| compound | space group | case | theory | result |
|---|---|---|---|---|
| Nb3W4Mo | P4/mmm | -1% uniaxial strain along [110] | PET-OMat-S (machine-learned potential) | E_strained − E_unstrained 1.055 meV/atom; uniaxial stress (tension positive) -1.997 GPa |
| Al8N4AsP3 | Cm | uniaxially strained by +0.75% along [010] | OFR2 | E_strained − E_unstrained 0.705 meV/atom; uniaxial stress (tension positive) 1.450 GPa |
| bismuth diselenide | C2/m | under biaxial strain of -0.75% in the (001) plane | GFN1-xTB (tight binding) | E_strained − E_unstrained 1.205 meV/atom; direction-averaged in-plane stress σip (positive for tension) -1.107 GPa |
| Pb7STe6 | C2/m | under biaxial strain of +1% in the (001) plane | DFT-PBEsol | E_strained − E_unstrained 1.665 meV/atom; direction-averaged in-plane stress σip (positive for tension) 0.838 GPa |